DFT results

Crystal, Symmetry, System, Method, Remark, Arrhenius activation energy at 300 °C of the net-transport (not tracer) diffusivity of Si (along c) [eV], Log10 of the net-transport (not tracer) diffusivity of Si in cm²/s at 100 °C (along c), Log10 of the net-transport (not tracer) diffusivity of Si in cm²/s at 300 °C (along c), Log10 of the net-transport (not tracer) diffusivity of Si in cm²/s at 400 °C (along c)
MoSi2 (moly disilicide), "I4/mmm, tetragonal", 0.2 at.% Si-rich, RPBE + transition-state theory with r²SCAN vibrations, the same calculation in r2SCAN missed its lab check on diffusion in compounds; may not be converged with the cell's size; a lower path may exist, 4.28, -56.7, -36.5, -30.9